{"compound": "CsRb3Tl2Cl10", "space_group": "Pmm2", "method": "PET-MAD-S 1.6 (machine-learned potential)", "remark": "doubtful: the cell and its end members may not have kept one structure", "E_mix (ref. Cs2TlCl5 and Rb2TlCl5, both I4mm) [meV atom⁻¹]": 0.838}
{"compound": "CsRbTlCl5", "space_group": "Imm2", "method": "LDA", "remark": "doubtful: it includes the strain energy of another functional's geometry", "E_mix (ref. Cs2TlCl5 and Rb2TlCl5, both I4mm) [meV atom⁻¹]": 2.409}